Calculated properties

- Mo2OsB2 in #58: r²SCAN ⟨V_Bader⟩(Mo) 12.1 Å³, ⟨V_Bader⟩(Os) 16.2 Å³, ⟨V_Bader⟩(B) 7.6 Å³
- Ba2Pd2Au in #12: r²SCAN imaginary part of the interband dielectric function at 0.5 eV 32, imaginary part of the interband dielectric function at 0.75 eV 27, imaginary part of the interband dielectric function at 1 eV 23, imaginary part of the interband dielectric function at 1.25 eV 15, imaginary part of the interband dielectric function at 1.5 eV 12, imaginary part of the interband dielectric function at 2 eV 11
- PtAsSe4 in #12: r2SCAN+rVV10 C46 -9.1 GPa
- ordered Mg0.2Hg0.8Te in #119: r2SCAN+rVV10 bulk modulus B0 42 GPa